Mg$_3$AlB$_8$ (P6/mmm); DFT-PBEsol; elastic constant C33 336.1 GPa; elastic constant C44 71.21 GPa; Poisson's ratio (Hill average) 0.174; longitudinal speed of sound in a polycrystal 11.07 km/s; transverse speed of sound in a polycrystal 6.952 km/s; elastic Debye temperature 1089 K
MoRu2RhAl2 (P4mm); DFT-PBEsol; elastic constant C33 306.9 GPa; elastic constant C44 151.3 GPa; Drude plasma energy (mean over directions) 5.386 eV; Drude plasma energy (in the basal plane) 6.247 eV; Drude plasma energy (along c) 2.995 eV; resistivity times mean free path, ρλ (mean over directions) 9.728 10⁻¹⁶ Ω m²
NbNiSi (P63mc); DFT-HSE06; elastic constant C33 304.2 GPa; elastic constant C44 101.0 GPa; Poisson's ratio (Hill average) 0.280; longitudinal speed of sound in a polycrystal 6.710 km/s; transverse speed of sound in a polycrystal 3.710 km/s; elastic Debye temperature 515.2 K
Ti$_6$InSn (P-6m2); DFT-PBEsol; elastic constant C33 232.8 GPa; elastic constant C44 30.66 GPa; Poisson's ratio (Hill average) 0.377; longitudinal speed of sound in a polycrystal 5.164 km/s; transverse speed of sound in a polycrystal 2.292 km/s; elastic Debye temperature 297.2 K
Sc2MoGa3 (R-3m); DFT-PBEsol; elastic constant C33 244.3 GPa; elastic constant C44 80.41 GPa; highest zone-centre vibration of the computed cell 327.3 cm⁻¹; Poisson's ratio (Hill average) 0.260; longitudinal speed of sound in a polycrystal 5.689 km/s; transverse speed of sound in a polycrystal 3.238 km/s
CaLaPd$_2$As$_2$ (P-3m1); DFT-HSE06; elastic constant C33 105.9 GPa; elastic constant C44 33.15 GPa; Poisson's ratio (Hill average) 0.315; longitudinal speed of sound in a polycrystal 4.368 km/s; transverse speed of sound in a polycrystal 2.271 km/s; elastic Debye temperature 270.7 K
CsClF6 (R-3); DFT-PBEsol; elastic constant C33 29.25 GPa; elastic constant C44 2.98 GPa; Poisson's ratio (Hill average) 0.290; longitudinal speed of sound in a polycrystal 2.254 km/s; transverse speed of sound in a polycrystal 1.227 km/s; elastic Debye temperature 156.3 K
ScCuOSe (P4/nmm); DFT-PBEsol; elastic constant C33 140.1 GPa; elastic constant C44 23.69 GPa; Poisson's ratio (Hill average) 0.325; longitudinal speed of sound in a polycrystal 5.146 km/s; transverse speed of sound in a polycrystal 2.621 km/s; elastic Debye temperature 359.5 K
ZrAuIn (P6$_3$/mmc); DFT-PBEsol; elastic constant C33 206.0 GPa; elastic constant C44 27.17 GPa; Drude plasma energy (mean over directions) 3.658 eV; Drude plasma energy (in the basal plane) 3.722 eV; Drude plasma energy (along c) 3.525 eV; resistivity times mean free path, ρλ (mean over directions) 21.40 10⁻¹⁶ Ω m²
CaMgGe (P4/nmm); DFT-HSE06; elastic constant C33 89.69 GPa; elastic constant C44 39.38 GPa; Poisson's ratio (Hill average) 0.186; longitudinal speed of sound in a polycrystal 5.603 km/s; transverse speed of sound in a polycrystal 3.480 km/s; elastic Debye temperature 397.0 K
BaAuIn$_3$ (I4mm); optPBE-vdW; elastic constant C33 59.91 GPa; elastic constant C44 21.38 GPa; Poisson's ratio (Hill average) 0.319; longitudinal speed of sound in a polycrystal 2.881 km/s; transverse speed of sound in a polycrystal 1.485 km/s; elastic Debye temperature 161.0 K
Bi$_6$O$_8$S (R-3); DFT-r2SCAN; elastic constant C33 47.84 GPa; elastic constant C44 15.51 GPa; Poisson's ratio (Hill average) 0.065; longitudinal speed of sound in a polycrystal 2.387 km/s; transverse speed of sound in a polycrystal 1.628 km/s; elastic Debye temperature 199.0 K